compound  system  functional  remark  result
α-quartz SiO2(0001) with 9.7 geminal silanols per nm²  etch step (*O)2Si(OH)2 + HI(g) → (*O)2SiI(OH) + H2O(g) (HI replacing OH), 1.44 nm² cell  RPBE//r²SCAN+rVV10  r2SCAN+rVV10 missed its lab check on barriers; a higher saddle may lie on the way; the saddle covers only a later part of the step  E(TS) − E(adsorbed state) 1.37 eV; transition-state energy relative to the separated reactants 1.49 eV; maximum energy climb along the path through desorption, from any state to a later one 1.49 eV
adsorbate-free Si(001)-(2×1) strained biaxially by −1.5% in the surface plane  reaction BH3(g) → BH2* + H* (dissociative adsorption) at the two atoms of one dimer (bare Si and bare Si), 2.29 nm² cell  rev-vdW-DF2//r²SCAN+rVV10  r2SCAN+rVV10 missed its lab check on barriers  barrier height referenced to the adsorbed state 0.07 eV; transition-state energy relative to the separated reactants -1.85 eV; reverse activation energy 0.04 eV
Ge(111), with one H on each top Ge atom  etch step (*Ge)3GeF + HF(g) + HF(g) → (*Ge)2GeF2 + *GeH + HF(g) (HF breaking the Ge-Ge back bond, with a second HF as the proton's relay), 1.25 nm² cell  HSE06-D3(BJ)//r²SCAN+rVV10  r2SCAN+rVV10 missed its lab check on barriers  E_act (adsorbed reactants → TS) 2.48 eV; transition-state energy relative to the separated reactants 1.63 eV; reverse barrier height measured from the adsorbed product state 1.54 eV
2×1-reconstructed Si0.5Ge0.5(100) surface, one H per dimer atom  etch step (*Ge)(*GeH)(*Si)SiH + HF(g) → (*Ge)(*Si)SiHF + *GeH2 (HF breaking the Si-Ge dimer bond), at a site where one Si atom starts bonded to H at 1.49, Si at 2.36, Ge at 2.40, Ge at 2.45 Å, 1.22 nm² cell  HSE06-D3(BJ)//r²SCAN+rVV10  r2SCAN+rVV10 missed its lab check on barriers; one random arrangement of the alloy  E(TS) − E(adsorbed state) 1.55 eV; transition-state energy relative to the separated reactants 1.35 eV; reverse activation energy 2.38 eV; highest overall barrier between any state and a later state on the energy profile 1.55 eV